First-principles data

We ran RPBE on substitutional In paired with a vacancy (InPt–VPt) in face-centered cubic Pt (lowest-energy structure on the migration pathway) (remark: the same calculation in PBEsol missed its lab check) and found that its relaxation volume is -2.7 Å³.
We ran r²SCAN on I trapped at a vacancy of Hf in cubic HfN in Fm-3m (I coordination: 6 N + 12 Hf) (remark: rough, from a coarse k-mesh) and found that its relaxation volume is 15.4 Å³.
When Si on the La site paired with Sr on the La site (SiLa–SrLa) in hexagonal La2O3 in P-3m1 (minimum-energy configuration at every charge state) is calculated with HSE06 (remark: not checked against measurements), the ΔV_rel (q = -2, EF = EV) is 9.5 Å³, the V_rel (q = -2, EF = CBM) is 7.8 Å³, the dE_f/dε_∥ ((001) biaxial strain, tension positive, charge state -2, EF = E_VBM) is -109 meV/%, the strain derivative of the defect formation energy for uniaxial stress along [100] (tensile strain positive), charge state -2, EF at the VBM, minimum over defect orientations is -25 meV/% and the formation energy change per unit tensile strain under [100] uniaxial stress, highest value over orientations, q = -2, EF at the valence band maximum is -9 meV/%.
When S in an interstitial position (S_{i}) in cubic Y2O3 (lowest-energy structure on the migration pathway) is calculated with HSE06 (remark: not checked against measurements), the ΔV_rel (q = +2, EF = EV) is 15.8 Å³ and the V_rel (q = +2, EF = CBM) is 25.1 Å³.